Computed values

1. interstitial Na solute atom in organically modified silicate glass (SiCOH) with two methyl groups to every three Si, 0 charge state, average over supercells: DD-PBE0 on r2SCAN geometries (remark: not checked against measurements; the glass is a bond-switching model; charge or spin leaves the guest in some cells) overall barrier to travel 10 Å from the most stable position 0.44 eV